First-principles data

- CsCrSe2 (R-3m, rhombohedral): DFT-PBEsol mean electron mass 0.51 electron masses
- Ni8Sb (I4/mmm), (101) surface, 12.9 Å film: DFT-PBEsol work function 4.77 eV
- GdSn3 (P4/mmm, tetragonal), Y at the Gd position, 1 in every 8 substituted: DFT-r2SCAN density of states within about 0.4 eV of the Fermi level 0.499 states/eV per atom, spin polarisation near the Fermi level -0.73 %, net spin moment of the cell 7.056 μB, largest spin moment on one atom 7.199 μB
- Ba2ScO4(100) (I4/mmm, tetragonal), 8.3 Å slab: DFT-PBEsol work function 4.40 eV
- Na3Sr2CaSb2Bi (Amm2), neutral Na vacancy (site 2 of 2), 36-atom cell: DFT-HSE06 calculated widest gap near the Fermi level 0.793 eV, calculated gap between filled and empty levels 0.000 eV
- Sc3As2S(010) (Immm, orthorhombic), 10.7 Å slab: AM05 work function 3.37 eV
- C11b Ti2Pd, Cd at the Ti position, 1 in every 18 substituted: N12 density of states within about 0.4 eV of the Fermi level 0.953 states/eV per atom
- ScCu4Al (F-43m), Zn substituting for Al, 1 in 4: DFT-r2SCAN density of states within about 0.4 eV of the Fermi level 0.334 states/eV per atom